Within DFT-r2SCAN, monoclinic Co3Si3Ge in #8 is found to have a formation energy from the elements of -0.17 eV atom⁻¹.